Q: What does DFT (r2SCAN) give for Sc5Ag4Tl (#123)?
A: The density of states within about 0.4 eV of the Fermi level is 0.849 states/eV per atom.

Q: What does DFT (r2SCAN) give for a neutral Sr vacancy in Sr2PtAuN (P4/mmm) (30-atom cell)?
A: The largest shift of a host atom is 0.243 Å.

Q: What does vdW-DF-C09 give for Ti2Si3 (#194)?
A: The density of states within about 0.4 eV of the Fermi level is 0.552 states/eV per atom.

Task: estimate the PET-MAD-S 1.6 (machine-learned potential) result for the (110) surface of Rb2NbF2Br4 (#12) (t_film = 11.9 Å).
Answer: surface energy 0.08 J/m²

Task: estimate the optB88-vdW result for a neutral Rb vacancy in C15 RbBi2 (24-atom supercell) (remark: doubtful: the k-mesh, or the interpolation on it, may be too coarse).
Answer: density of states within about 0.4 eV of the Fermi level 0.306 states/eV per atom

Q: What does DFT (PBEsol) give for the (110) surface of Ca3Pd2Au (P4/mmm) (4.9 Å film)?
A: The work function is 2.70 eV.

Q: What does DFT (PBEsol) give for the (110) surface of Sr2Ca2Mg (#139) (t_film = 5.9 Å)?
A: The density of states within about 0.2 eV of the Fermi level is 1.218 states/eV per atom.

Q: What does DFT (PBEsol) give for a neutral O interstitial in Fe2ZrO5 (Cmcm) (48-atom cell, from the pure elements)?
A: The formation energy is 0.59 eV.

Q: What does DFT-LDA give for the (100) surface of YTiIr2Al (#119) (t_film = 6.0 Å) (remark: doubtful: it includes the strain energy of another functional's geometry)?
A: The surface energy is 2.08 J/m².

Q: What does DFT (r2SCAN) give for a neutral O interstitial defect in KMnF4 (#14) (24 atoms per supercell, pure elements as reference)?
A: The formation energy is 2.59 eV.

Task: estimate the r2SCAN+D3(BJ)-ATM result for S-site Cl (site 2 of 3) in Ta2PdS6 (#12) (1-in-18 replacement).
Answer: density of states within about 0.4 eV of the Fermi level 0.160 states/eV per atom

Task: estimate the PBEsol+D3 result for Cu2AlBS4 (C2).
Answer: volume 15.6 Å³ per atom

Q: What does PBE0 give for Hg-site Pb in Cu2HgSiS4 (#31) (1-in-4 replacement)?
A: The computed widest gap near the Fermi level is 2.490 eV and the computed gap between filled and empty levels is 2.490 eV.

Task: estimate the HISS result for Pt-site Ni in BaMgPt2In (#119) (Ni doping level: 10%).
Answer: density of states within about 0.4 eV of the Fermi level 0.401 states/eV per atom

Task: estimate the DFT (r2SCAN) result for the (100) surface of Ag2In2Sn (#127) (t_film = 12.3 Å).
Answer: work function 4.17 eV

Q: What does HISS give for the (110) surface of Sc2Cu2Sn (#65) (t_film = 11.8 Å)?
A: The density of states within about 0.2 eV of the Fermi level is 0.522 states/eV per atom.

Q: What does SevenNet-l3i5 (machine-learned potential) give for Eu2PtCuAl4 (Pm)?
A: The volume is 20.7 Å³ per atom.

Task: estimate the PBEsol+DMFT result for Mn substituting for Ni in W6PtNi (P4/mmm) (1 in 4).
Answer: largest lasting moment of a d shell in the paramagnet 2.443 μB and largest instantaneous moment of a d shell 2.955 μB

Task: estimate the r2SCAN-L result for MnWN2 (#194).
Answer: density of states within about 0.4 eV of the Fermi level 0.417 states/eV per atom, spin polarisation near the Fermi level -12.78 % and largest spin moment on one atom 2.411 μB

Task: estimate the DFT-LDA result for NbMoS3Se (#8).
Answer: density of states within about 0.4 eV of the Fermi level 0.416 states/eV per atom and largest spin moment on one atom 0.001 μB

Task: estimate the DFT (r2SCAN) result for P substituting for S in KScS2 (R-3m) (1 in 14).
Answer: computed widest gap near the Fermi level 1.242 eV and computed gap between filled and empty levels 0.297 eV

Task: estimate the r2SCAN+SOC result for the (11-20) surface of BaCuBi (#187) (t_film = 6.9 Å) (remark: doubtful: the gap is so narrow that the bands may be crossed or inverted).
Answer: computed band gap 0.09 eV

Q: What does DFT (r2SCAN) give for BaPbZr2O6 (#146)?
A: The volume is 16.2 Å³ per atom.

Task: estimate the optB88-vdW result for a sheet of TiHfTaSe6 (Cm) (1 layer).
Answer: density of states within about 0.2 eV of the Fermi level 0.431 states/eV per atom

Task: estimate the DFT-LDA result for the (110) surface of Ca4O3F2 (#12) (t_film = 12.6 Å) (remark: doubtful: it includes the strain energy of another functional's geometry).
Answer: surface energy 1.64 J/m²

Task: estimate the DFT (PBEsol) result for a (10-11)-oriented film of AgCu2Sn4 (around 7 Å in thickness, indices relative to the ordered structure's axes, outermost Sn exchanged for In).
Answer: mean distance to the nearest neighbour 2.642 Å, height between the outermost atoms 5.649 Å and distance from a replaced site to the nearest atom of the rest of the film 2.690 Å

Task: estimate the DFT (r2SCAN) result for a neutral In vacancy (site 2 of 2) in In4Ga3Sb7 (I-4m2) (28-atom cell).
Answer: computed gap between filled and empty levels 0.000 eV

Q: What does HISS+SOC give for the (110) surface of MgY2Au (#123) (t_film = 5.2 Å) (remark: doubtful: it includes the strain energy of another functional's geometry)?
A: The surface energy is 1.09 J/m².

Task: estimate the r2SCAN+rVV10 result for a neutral Ni-on-Zn antisite in BaNi3Zn2 (#191) (36-atom supercell).
Answer: density of states within about 0.4 eV of the Fermi level 0.552 states/eV per atom

Task: estimate the DFT (r2SCAN) result for BaGaAlTe4 (P4/nbm).
Answer: hole mass (harmonic mean over directions) 0.658 m_e

Task: estimate the r2SCAN+SOC result for the (100) surface of YZn2Ga2 (P4/nmm) (4.1 Å film) (remark: doubtful: it includes the strain energy of another functional's geometry).
Answer: surface energy 1.16 J/m²

Q: What does DFT (r2SCAN) give for a neutral La interstitial in LaRhGa5 (P4/mmm) (28-atom cell)?
A: The largest shift of a host atom is 0.870 Å.